cubic Sc2O3 [Ia-3], Al on Sc's site next to N on O's site by HSE06 (remark: the host may rearrange around Al_Sc–N_O(+3)) => total magnetic moment in charge state +3 2 Bohr magnetons
Ca2Ge3O8 [C2/m, #12], fluorine dopant on an oxygen site (FO), 4i Wyckoff site with reduced coordinates (0.39, 0, 0.54) by r2SCAN with HSE06 band edges => number of unpaired electrons in the +1 charge state 0.00, number of unpaired electrons in the 0 charge state 1, number of unpaired electrons in the -1 charge state 0.00